Calculated properties

[RPBE ΔSCF on r2SCAN+rVV10 geometries] bare Rh(111) slab, surface Rh atom (bonded to 9 Rh, and to C of the adsorbate; 0.1 Å above the adsorbate-free surface's top heavy atom; one of 5 alike) beside intact adsorbed dicobalt hexacarbonyl tert-butylacetylene, coverage = 1.01/nm2 (remark: its lab check passed, but had no case like this; partly dissociated, with a bond stretched by over 18%; at best metastable, as a reacted form is lower): core-level Rh 3d5/2 binding energy (from the Fermi level, calibrated to one measured line) = 307.22 eV, core-level Rh 3d5/2 binding-energy shift (relative to the substrate's own line) = 0.00 eV